Compound & Symmetry & System & Functional & Remark & Surface energy [J/m²] & expt. \\
\hline
NbPSe & Immm & (100) surface, 3.4 Å film & DFT (PBE) & doubtful: it includes the strain energy of another functional's geometry & 0.77 & - \\
tetragonal BaO2 & I4/mmm & (001) surface, 10.3 Å film & DFT (r2SCAN) & - & 0.34 & - \\
C40 TaSi2 & P6_222, No. 180 & (0001) slab, 8.7 Å film & PET-OMat-S (machine-learned potential) & - & 1.96 & - \\
B3 TiC & - & (110) slab, 8.3 Å film & DFT (PBEsol) & - & 2.06 & TiC (Fm-3m): mean surface energy 1.19 J/m² (polycrystal) \\
anatase IrO2 & - & (110) slab, 6.8 Å film & DFT (LDA) & doubtful: it includes the strain energy of another functional's geometry & 2.08 & - \\
NbMo & Cmmm & (010) surface, 4.5 Å film & PET-OMat-S (machine-learned potential) & - & 2.37 & - \\
Cd3Zn2S3Se2 & R3m, No. 160 & (11-20) slab, 6.1 Å film & DFT (r2SCAN) & - & 0.43 & - \\
rock-salt ScSe & - & (001) slab, 5.4 Å film & DFT (r2SCAN) & doubtful: it includes the strain energy of another functional's geometry & 0.28 & - \\
RuPdSi2 & P2_1, No. 4 & (001) slab, 9.4 Å film & DFT (PBEsol) & - & 2.04 & - \\
HfZrN2 & I4_1/amd, No. 141 & (001) slab, 6.8 Å film & PET-OMAD-S (machine-learned potential) & - & 1.42 & - \\
Mn3Ge & Pm-3m, No. 221 & (111) slab, 10.4 Å film & revPBE & doubtful: it includes the strain energy of another functional's geometry & 1.61 & - \\
In2GaAs2Sb & Imm2, No. 44 & (010) slab, 19.6 Å film & DFT (PBEsol) & doubtful: it includes the strain energy of another functional's geometry & 0.56 & - \\
MgHg4Te5 & I-4m2, No. 119 & (100) slab, 4.6 Å film & PET-MAD-S 1.6 (machine-learned potential) & - & 0.19 & - \\
TiTaNbC3 & P3m1, No. 156 & (11-20) slab, 6.2 Å film & PET-MAD-S 1.6 (machine-learned potential) & - & 3.62 & - \\
NiAgCu4 & Cm & (010) surface, 7.4 Å film & MACE-MPA-0 (machine-learned potential) & - & 1.32 & - \\
WMoSi4 & Cmmm & (010) surface, 11.8 Å film & DFT (PBE) & - & 2.41 & - \\
SrZn2Sb2 & P-3m1, No. 164 & (11-20) slab, 4.5 Å film & SevenNet-0 (machine-learned potential) & - & 0.34 & - \\
SiC & P6_3/mmc, No. 194 & (11-20) slab, 4.3 Å film & DFT (PBEsol) & - & 3.33 & SiC (phase not stated): mean surface energy 2.8 J/m² (ceramic) \\
TaW2CN2 & Amm2, No. 38 & (010) slab, 13.2 Å film & MACE-MPA-0 (machine-learned potential) & - & 2.24 & - \\
Y2SSe2 & P-6m2 & (11-20) surface, 8.8 Å film & DFT (PBE) & - & 0.60 & - \\
InGaP2 & P3m1, No. 156 & (11-20) slab, 8.0 Å film & DFT (PBEsol) & - & 0.61 & - \\
TaNb2N3 & Cm, No. 8 & (010) slab, 8.8 Å film & DFT (PBEsol) & - & 3.31 & - \\
ferroelectric orthorhombic HfO2 & - & (100) slab, 10.4 Å film & DFT (PBEsol) & - & 1.59 & - \\
Mn2Au5 & C2/m, No. 12 & (100) slab, 13.5 Å film & DFT (LDA) & doubtful: it includes the strain energy of another functional's geometry & 1.98 & - \\
PdSn4 & Ccce & (110) surface, 8.4 Å film & WC & doubtful: it includes the strain energy of another functional's geometry & 0.71 & - \\
ZB InP & - & (110) slab, 16.7 Å film & DFT (LDA) & doubtful: it includes the strain energy of another functional's geometry & 0.82 & surface energy 0.86 J/m² (single crystal, (110) face, indentation bend fracture) \\
HfTa2C3 & P-3m1, No. 164 & (10-10) slab, 8.3 Å film & WC & doubtful: it includes the strain energy of another functional's geometry & 4.13 & - \\
Al4As3Sb & R3m, No. 160 & (11-20) slab, 8.3 Å film & DFT (PBE) & - & 0.59 & - \\
TiGe2O6 & C2 & (001) surface, 5.8 Å film & PBEsol+U & doubtful: it includes the strain energy of another functional's geometry & 1.27 & - \\
Ti2MoSi6 & C222, No. 21 & (001) slab, 13.0 Å film & DFT (LDA) & doubtful: it includes the strain energy of another functional's geometry & 2.36 & - \\
HfMoAs4 & Cm, No. 8 & (010) slab, 5.0 Å film & RPBE & doubtful: it includes the strain energy of another functional's geometry & 1.33 & - \\
HfNi2Si2 & I4/mmm, No. 139 & (100) slab, 7.4 Å film & PET-OMat-S (machine-learned potential) & - & 2.10 & - \\